First-principles data

Crystal, Symmetry, Theory, Calculated electronic band gap [eV]
ZnAlGaSe3Te, P1, PBEsol+U, 1.63
orthorhombic NbHf2N3, Immm, HSE03+SOC, 0.00
NaYLuF7, Amm2, HSE06, 8.11
rhombohedral RhLaF6, R-3, HSE06, 4.50